## aluminum nitride, Si atom occupying an Al lattice site adjacent to a Be atom occupying an Al lattice site, charge +1, spin 1/2, about Cs symmetry, nucleus: Al with 4 N at 1.89 to 1.90 Å, 2.84 Å from the atom with the most spin
DD-PBE0 on HSE06 geometries results
remark: the isotropic part lacks core polarization
a_iso(²⁷Al): 6.79 MHz
axial part b of the aluminum-27 hyperfine interaction (A∥ = A_iso + 2b): 0.41 MHz